Computed values

Task: estimate the LAK on r2SCAN geometries result for an In atom (bonded to 4 O and 1 H; to 6 O without the defect; 1.93 Å from the defect) at interstitial H (charge -1; as H on metal; nearest metals In at 1.9 Å, In at 1.9 Å, Zn at 2.9 Å, Ga at 3.1 Å and Zn at 3.7 Å) in a-InGaZnO4 cooled at a rate of 270 × 10¹² K/s (remark: such values missed their lab check, which had only other elements; a learned potential made the glass; usually not the lowest form at this charge; the sign means little, as η is near 1).
Answer: ¹¹⁵In C_Q -225 MHz